Simulation summary

crystal, symmetry, functional, remark, ΔHf [eV atom⁻¹], experiment
Ti3C2Al, "P63/mmc, No. 194", r²SCAN, -, -0.93, -
MnGa12, "Im-3, No. 204", SevenNet-l3i5 (machine-learned potential), -, -0.03, -
Ta2Nb4C3, P3m1, GGA-PBEsol, -, -0.59, -
Ba2ZnWS6, Fm-3m, DFT-LDA, doubtful: it includes the strain energy of another functional's geometry, -1.19, -
SrNiLiGa, R3m, DFT-LDA, doubtful: it includes the strain energy of another functional's geometry, -0.27, -
langasite-type Ca3Al3Si2TaO14, -, r2SCAN+rVV10, doubtful: it includes the strain energy of another functional's geometry, -3.39, -
Au3Pt, "I4/mmm, No. 139", HSE, -, 0.02, -
YCuIn5, "P4/mmm, No. 123", PET-OMAD-S (machine-learned potential), -, -0.26, -
Ti4AuC2S, "P-6m2, No. 187", MACE-MPA-0 (machine-learned potential), -, -0.97, -
Rb2AuBr3Cl, "Amm2, No. 38", GGA-PBEsol, -, -1.22, -
stannic oxide, "Ibam, No. 72", MACE-MPA-0 (machine-learned potential), -, -1.54, SnO2 (P42/mnm): formation enthalpy -570 kJ/mol
Li2Ga2SeS3, "C2, No. 5", GGA-PBEsol, -, -1.01, -
Sn3GeSe4, "Pm, No. 6", rVV10, -, -0.41, -
YAuSn, "P63mc, No. 186", DFT-LDA, -, -0.96, -
Au2CdZn3AlGaS8, P1, MACE-MPA-0 (machine-learned potential), -, -0.63, -
Ba3BPO3, "P63/mmc, No. 194", PBEsol+D3(BJ), doubtful: it includes the strain energy of another functional's geometry, -2.33, -
Cd2ThS4, "Cmmm, No. 65", SevenNet-l3i5 (machine-learned potential), -, -1.07, -
MoSi2-type Au2Al, -, HSE, -, -0.33, "Au2Al (γ): formation enthalpy -104.7 kJ/mol, or -0.3617 eV/atom"
W4Nb3, R-3m, HSE, -, -0.07, -
RuAgCu2, "Pmm2, No. 25", r²SCAN, -, 0.37, -
HfNbC2, "P4/mmm, No. 123", DFT-LDA, -, -0.87, -
SrPt3Ga2, P6/mmm, r²SCAN, -, -0.95, -
BaZnOTe, P63mc, SCAN, -, -1.83, -
NbIrZn, "P-62m, No. 189", PET-OMat-S (machine-learned potential), -, -0.40, -